## polar o-HfO2 with 6.25% of the cations replaced by Pb and 3.12% of the O sites left vacant as compensation, σ = 0, Hf30Pb2O62 SQS (one configuration), homogeneous P reversal through Pbcm, O anions traversing the metal planes
PBEsol results
remark: not checked against measurements
polarisation switching barrier: 142.7 meV per formula unit
ΔE(reversed − initial), same dopant site occupancy: 0.1 meV per formula unit
half the switched polarization along c: 64.3 μC cm⁻²